Calculated properties

1. beta-Si3N4 [P63/m], P on Si's site next to P on Si's site, charge +1, spin 1/2, about C1 symmetry, nucleus: P with 4 N at 1.68 to 2.08 Å, part of the defect and with the most spin: r2SCAN on HSE06 geometries (remark: this charge is never the stable one; the isotropic part lacks core polarization) ³¹P isotropic hyperfine interaction a_iso 3210 MHz, axial hyperfine parameter b of phosphorus-31 (with A∥ = a + 2b) 147 MHz
2. quartz (silicon dioxide) [P3221], boron-phosphorus pair (B_{Si}–P_{Si}), charge -1, spin 1/2, about C1 symmetry, nucleus: P with 4 O at 1.60 to 1.75 Å, part of the defect and with the most spin: DD-PBE0 on HSE06 geometries (remark: this charge is never the stable one; the isotropic part lacks core polarization) ³¹P isotropic hyperfine interaction a_iso 3187 MHz, axial hyperfine parameter b of phosphorus-31 (with A∥ = a + 2b) 140 MHz
3. zinc-blende GaP [F-43m], vacancy of Ga, charge 0, spin 3/2, about Td symmetry, nucleus: P with 4 Ga at 2.36 to 2.38 Å, 3.9 Å from the atom with the most spin, mean of 12 alike: PBEsol on HSE06 geometries (remark: the isotropic part lacks core polarization; in a test radical the isotropic part was over 25% off the all-electron value) ³¹P isotropic hyperfine interaction a_iso 11.0 MHz, axial hyperfine parameter b of phosphorus-31 (with A∥ = a + 2b) 5.54 MHz
4. zinc-blende InP [F-43m], vacancy of In, charge -2, spin 1/2, about C3v symmetry, nucleus: P with 3 In at 2.51 to 2.53 Å, 4.0 Å from the atom with the most spin, mean of 3 alike: PBEsol on HSE06 geometries (remark: the isotropic part lacks core polarization; in a test radical the isotropic part was over 25% off the all-electron value) ³¹P isotropic hyperfine interaction a_iso 40.5 MHz, axial hyperfine parameter b of phosphorus-31 (with A∥ = a + 2b) 8.68 MHz
5. gallium(III) nitride, phosphorus-fluorine pair (P_{N}–F_{i}), charge 0, spin 1/2, about Cs symmetry, nucleus: P with 1 F at 2.07 Å and 4 Ga at 2.25 to 2.35 Å, part of the defect and with the most spin: HSE06 (remark: this charge is never the stable one; the isotropic part lacks core polarization) ³¹P isotropic hyperfine interaction a_iso 182 MHz, axial hyperfine parameter b of phosphorus-31 (with A∥ = a + 2b) 171 MHz
6. 4H-SiC [P63mc], P on Si's site next to interstitial C, 4H polytype, charge 0, spin 1/2, on the hexagonal site of Si, about Cs symmetry, nucleus: P with 4 C at 1.67 to 1.82 Å, part of the defect, 1.67 Å from the atom with the most spin: HSE06 (remark: the isotropic part lacks core polarization) ³¹P isotropic hyperfine interaction a_iso -59.6 MHz, axial hyperfine parameter b of phosphorus-31 (with A∥ = a + 2b) -3.85 MHz